Calculated properties

formula; space group; theory; mean density of states in a window of roughly ±0.4 eV centred on EF [states/eV per atom]
trigonal Hf₃AlCN; P3̄m1; DFT-HSE06; 0.282